DFT results

Compound & Space group & Functional & Result \\
\hline
Fe$_2$ThSi$_2$ & #139 & DFT-r2SCAN & free-carrier plasma energy without interband screening 2.57 eV; energy of the lowest plasmon mode 16.47 eV; solar absorptance α$_s$ (opaque) 47 %; luminous transmittance T$_{lum}$ for a 10 nm thin film 28 %; interband ε$_2$ averaged over 800–2500 nm 33 \\
Ga$_4$Re & #229 & DFT-r2SCAN & free-carrier plasma energy without interband screening 4.10 eV; energy of the lowest plasmon mode 14.68 eV; solar absorptance α$_s$ (opaque) 59 %; luminous transmittance T$_{lum}$ for a 10 nm thin film 50 %; interband ε$_2$ averaged over 800–2500 nm 9.1 \\
AuSrBaGe$_3$ & #69 & DFT-r2SCAN & free-carrier plasma energy without interband screening 1.65 eV; minimum unscreened plasma energy over polarizations 1.11 eV; energy of the lowest plasmon mode 11.74 eV; solar absorptance α$_s$ (opaque) 56 %; luminous transmittance T$_{lum}$ for a 10 nm thin film 28 %; spectral width of the hyperbolic regime 0.00 eV \\
Sn$_3$IrRh$_2$Sc$_3$ & #189 & DFT-r2SCAN & free-carrier plasma energy without interband screening 3.32 eV; minimum unscreened plasma energy over polarizations 3.06 eV; energy of the lowest plasmon mode 10.87 eV; solar absorptance α$_s$ (opaque) 50 %; luminous transmittance T$_{lum}$ for a 10 nm thin film 20 %; spectral width of the hyperbolic regime 0.10 eV \\
Rh$_4$CoCa$_2$B$_4$ & #69 & DFT-r2SCAN & free-carrier plasma energy without interband screening 3.33 eV; minimum unscreened plasma energy over polarizations 2.35 eV; energy of the lowest plasmon mode 13.62 eV; solar absorptance α$_s$ (opaque) 48 %; luminous transmittance T$_{lum}$ for a 10 nm thin film 24 %; spectral width of the hyperbolic regime 0.10 eV \\
In$_3$AgSr$_2$ & #8 & DFT-r2SCAN & free-carrier plasma energy without interband screening 3.44 eV; minimum unscreened plasma energy over polarizations 2.82 eV; energy of the lowest plasmon mode 10.91 eV; localised surface plasmon Q factor (−ε$_1$/ε$_2$) for 633 nm light 0.12; solar absorptance α$_s$ (opaque) 42 %; luminous transmittance T$_{lum}$ for a 10 nm thin film 23 % \\
InCu$_4$Sr$_2$Ge$_3$ & #115 & DFT-r2SCAN & free-carrier plasma energy without interband screening 5.29 eV; minimum unscreened plasma energy over polarizations 4.67 eV; energy of the lowest plasmon mode 13.21 eV; localised surface plasmon Q factor (−ε$_1$/ε$_2$) for 633 nm light 0.63; solar absorptance α$_s$ (opaque) 37 %; luminous transmittance T$_{lum}$ for a 10 nm thin film 43 % \\
Al$_4$GaRhSc & #123 & DFT-r2SCAN & free-carrier plasma energy without interband screening 4.86 eV; minimum unscreened plasma energy over polarizations 4.04 eV; energy of the lowest plasmon mode 16.09 eV; solar absorptance α$_s$ (opaque) 46 %; luminous transmittance T$_{lum}$ for a 10 nm thin film 23 %; spectral width of the hyperbolic regime 0.00 eV \\
GaPt$_2$Sr & #166 & DFT-r2SCAN & free-carrier plasma energy without interband screening 4.22 eV; minimum unscreened plasma energy over polarizations 3.15 eV; energy of the lowest plasmon mode 12.41 eV; localised surface plasmon Q factor (−ε$_1$/ε$_2$) for 633 nm light 0.46; solar absorptance α$_s$ (opaque) 37 %; luminous transmittance T$_{lum}$ for a 10 nm thin film 33 % \\
AlInCu$_2$Ni$_2$Zr$_2$ & #115 & DFT-r2SCAN & free-carrier plasma energy without interband screening 3.31 eV; minimum unscreened plasma energy over polarizations 3.23 eV; energy of the lowest plasmon mode 14.65 eV; solar absorptance α$_s$ (opaque) 49 %; luminous transmittance T$_{lum}$ for a 10 nm thin film 34 %; spectral width of the hyperbolic regime 0.00 eV \\
PtPdScY & #38 & DFT-r2SCAN & free-carrier plasma energy without interband screening 4.29 eV; minimum unscreened plasma energy over polarizations 3.24 eV; energy of the lowest plasmon mode 11.71 eV; localised surface plasmon Q factor (−ε$_1$/ε$_2$) for 633 nm light 0.06; solar absorptance α$_s$ (opaque) 44 %; luminous transmittance T$_{lum}$ for a 10 nm thin film 30 % \\
Ga$_{12}$Zn$_6$Mg & #148 & DFT-r2SCAN & free-carrier plasma energy without interband screening 5.74 eV; minimum unscreened plasma energy over polarizations 5.61 eV; energy of the lowest plasmon mode 13.39 eV; localised surface plasmon Q factor (−ε$_1$/ε$_2$) for 633 nm light 1.5; solar absorptance α$_s$ (opaque) 16 %; luminous transmittance T$_{lum}$ for a 10 nm thin film 12 % \\
BePt$_4$Pa$_2$Si$_3$ & #115 & DFT-r2SCAN & free-carrier plasma energy without interband screening 2.71 eV; minimum unscreened plasma energy over polarizations 1.74 eV; energy of the lowest plasmon mode 18.66 eV; localised surface plasmon Q factor (−ε$_1$/ε$_2$) for 633 nm light 0.00; solar absorptance α$_s$ (opaque) 46 %; luminous transmittance T$_{lum}$ for a 10 nm thin film 25 % \\
InZrPt$_2$ & #59 & DFT-r2SCAN & free-carrier plasma energy without interband screening 4.08 eV; minimum unscreened plasma energy over polarizations 3.27 eV; energy of the lowest plasmon mode 12.95 eV; solar absorptance α$_s$ (opaque) 45 %; luminous transmittance T$_{lum}$ for a 10 nm thin film 24 %; spectral width of the hyperbolic regime 0.00 eV \\
Mg5Ag2 & Ibam & DFT-r2SCAN & free-carrier plasma energy without interband screening 6.66 eV; minimum unscreened plasma energy over polarizations 6.45 eV; energy of the lowest plasmon mode 9.54 eV; localised surface plasmon Q factor (−ε$_1$/ε$_2$) for 633 nm light 1.7; solar absorptance α$_s$ (opaque) 16 %; luminous transmittance T$_{lum}$ for a 10 nm thin film 25 % \\
HfPoS & #156 & r2SCAN+rVV10 & free-carrier plasma energy without interband screening 1.94 eV; minimum unscreened plasma energy over polarizations 0.46 eV; energy of the lowest plasmon mode 0.51 eV; width of the transparent window on the high-energy side of the plasmon 0.15 eV; solar absorptance α$_s$ (opaque) 58 %; luminous transmittance T$_{lum}$ for a 10 nm thin film 58 % \\